{"formula": "monoclinic Al7BN8", "sg": "Cm", "case": "rhenium-for-aluminum substitution, an ordered alloy, on the 4b site with 4 N neighbours at a mean 1.90 Å", "xc": "DD-RSH-CAM", "remark": "the carriers may be the host's own; a charge may not be stable", "lowest stable charge state q [e]": -3}
{"formula": "rhombohedral Bi2Te3", "sg": "R-3m", "case": "gold interstitial defect", "xc": "HSE06 hybrid DFT", "remark": "a charge may not be stable; a lower state may be missing; a further charge may be stable; this method missed its lab check", "lowest stable charge state q [e]": -1}
{"formula": "wurtzite CdS", "sg": "P63mc", "case": "vanadium-for-cadmium substitution", "xc": "r2SCAN+rVV10 with HSE06 band edges", "remark": "this method missed its lab check", "lowest stable charge state q [e]": 0.00}
{"formula": "rhombohedral Bi2Se3", "case": "palladium-for-bismuth substitution", "xc": "DD-RSH-CAM", "remark": "this method missed its lab check", "lowest stable charge state q [e]": -1}
{"formula": "cubic MgZn7Se8", "sg": "F-43m", "case": "silver-for-magnesium substitution, an ordered alloy", "xc": "HSE06 hybrid DFT", "remark": "a lower state may be missing; a further charge may be stable", "lowest stable charge state q [e]": -1}
{"formula": "cubic InAl3P4", "sg": "P-43m", "case": "molybdenum interstitial defect, an ordered alloy", "xc": "DD-RSH-CAM", "remark": "a lower state may be missing; a further charge may be stable; this method missed its lab check", "lowest stable charge state q [e]": 0.00}
{"formula": "monoclinic As2Se3", "sg": "C2/m", "case": "aluminum interstitial defect", "xc": "HSE06 hybrid DFT", "remark": "a lower state may be missing; this method missed its lab check", "lowest stable charge state q [e]": 0.00}
{"formula": "cubic Sc2O3", "case": "nickel interstitial defect", "xc": "r2SCAN with HSE06 band edges", "remark": "a lower state may be missing; a further charge may be stable", "lowest stable charge state q [e]": 0.00}